Simulation summary

In2Al3As3Sb2 (Imm2), neutral Sb vacancy (next to 4 In), 50-atom cell by r2SCAN meta-GGA → mean radial displacement of the defect's first coordination shell (positive outward) -0.480 Å, max. displacement of host atoms 0.609 Å
Sr2MgAu4Ge3 (P-4m2), neutral Mg-on-Au antisite (site 3 of 3), 30-atom cell by r2SCAN meta-GGA → mean radial displacement of the defect's first coordination shell (positive outward) 0.117 Å, max. displacement of host atoms 0.229 Å
Al$_{8}$PAs$_{5}$Sb$_{2}$ (Cm), neutral missing arsenic atom (VAs) (site 4 of 5), 32-atom simulation cell by DFT (PBEsol) → mean radial displacement of the defect's first coordination shell (positive outward) -0.250 Å, max. displacement of host atoms 0.602 Å
Ta$_{2}$VPd$_{9}$ (P4/mmm), neutral missing palladium atom (Va$_{Pd}$) (site 2 of 4), 24-atom simulation cell by r2SCAN meta-GGA (remark: not the ground state) → mean radial displacement of the defect's first coordination shell (positive outward) -0.035 Å, max. displacement of host atoms 0.067 Å
LiScPdSn (F$\bar{4}$3m), neutral missing tin atom (VSn), 32-atom simulation cell by r2SCAN meta-GGA → mean radial displacement of the defect's first coordination shell (positive outward) -0.110 Å, max. displacement of host atoms 0.262 Å
RbK2H2F (I4/mmm), neutral Rb-on-K antisite, 30-atom cell by r2SCAN meta-GGA → mean radial displacement of the defect's first coordination shell (positive outward) 0.071 Å, max. displacement of host atoms 0.083 Å
BaSr$_{2}$S$_{3}$ (P$\bar{3}$m1), neutral barium-on-strontium antisite (BaSr), 24-atom simulation cell by r2SCAN meta-GGA → mean radial displacement of the defect's first coordination shell (positive outward) 0.071 Å, max. displacement of host atoms 0.072 Å
Ta$_{2}$Mo$_{2}$C$_{3}$ (P$\bar{1}$), neutral missing tantalum atom (VTa), 28-atom simulation cell by r2SCAN meta-GGA → mean radial displacement of the defect's first coordination shell (positive outward) 0.011 Å, max. displacement of host atoms 0.111 Å
C15 ZrCr2 (Fd-3m), neutral Cr vacancy, 24-atom cell by r2SCAN meta-GGA → mean radial displacement of the defect's first coordination shell (positive outward) 0.009 Å, max. displacement of host atoms 0.082 Å
In$_{6}$GaNAs$_{6}$ (P1), neutral arsenic-on-indium antisite (AsIn) (site 3 of 6), 42-atom simulation cell by DFT (PBEsol) → mean radial displacement of the defect's first coordination shell (positive outward) -0.036 Å, max. displacement of host atoms 0.069 Å
elpasolite Cs$_{2}$NaLaCl$_{6}$, neutral missing cesium atom (VCs), 30-atom simulation cell by r2SCAN meta-GGA (remark: doubtful: the cell's symmetry or starting geometry may have kept it from a lower structure) → mean radial displacement of the defect's first coordination shell (positive outward) 0.117 Å, max. displacement of host atoms 0.185 Å
Zr$_{3}$PtNiAuZn$_{3}$ (P3), neutral gold-on-zinc antisite (AuZn), 27-atom simulation cell by r2SCAN meta-GGA → mean radial displacement of the defect's first coordination shell (positive outward) 0.037 Å, max. displacement of host atoms 0.128 Å
GaPOS$_{3}$ (P1), neutral missing gallium atom (VGa), 36-atom simulation cell by HSE06 hybrid DFT → mean radial displacement of the defect's first coordination shell (positive outward) 0.266 Å, max. displacement of host atoms 1.105 Å
Hf$_{4}$GaAsN$_{2}$ (P$\bar{6}$m2), neutral gallium-on-hafnium antisite (GaHf) (site 1 of 2), 32-atom simulation cell by DFT (PBEsol) → mean radial displacement of the defect's first coordination shell (positive outward) 0.259 Å, max. displacement of host atoms 0.259 Å
YNb$_{2}$Al$_{4}$ (I4/mmm), neutral aluminum-on-niobium antisite (AlNb), 28-atom simulation cell by r2SCAN meta-GGA → mean radial displacement of the defect's first coordination shell (positive outward) 0.022 Å, max. displacement of host atoms 0.044 Å
La$_{2}$Zn$_{4}$Al$_{3}$Si (P$\bar{4}$m2), neutral missing aluminum atom (VAl) (5-fold site), 40-atom simulation cell by r2SCAN meta-GGA → mean radial displacement of the defect's first coordination shell (positive outward) -0.237 Å, max. displacement of host atoms 0.280 Å